Simulation summary

acetone adsorbed on α-cristobalite SiO2(101) with 4.9 single silanols per nm², coverage 0.61 per nm², intact | ωB97M-V//r2SCAN+rVV10 (remark: the same calculation in r2SCAN+rVV10 missed its lab check) | adsorption energy (negative if bound): -0.83 eV